First-principles data

Formula & Space group & System & Functional & Remark & Result \\
\hline
Ca5 Ga2 Pd1 & Fmmm & Cd substitutional on Ga (CdGa), 1 in every 8 substituted & GGA-PBEsol & - & mean nearest-neighbor distance d$_{NN}$ of the dopant site 2.649 angstrom; volume change per atom 0.924 % \\
B2 C1 W2 & Imm2 & - & revTPSS & doubtful: it includes the strain energy of another functional's geometry & mixing energy relative to W$_2$B$_3$ and W$_2$C$_3$ in the Imm2 structure 222.9 meV per atom \\
Al1 As1 In1 Sb1 & P3m1 & - & GGA-PBEsol & - & Voigt–Reuss–Hill shear modulus 26.04 GPa; E$_{Hill}$ 67.32 GPa; single-crystal elastic constant C11 92.13 GPa; single-crystal elastic constant C12 39.53 GPa; single-crystal elastic constant C13 28.40 GPa; single-crystal elastic constant C33 110.3 GPa \\
Ni4 Pd1 Pt3 (110) & P4mm & slab thickness = 5.7 Å & GGA-PBEsol & doubtful & density of states within about 0.2 eV of the Fermi energy 1.664 states/eV per atom \\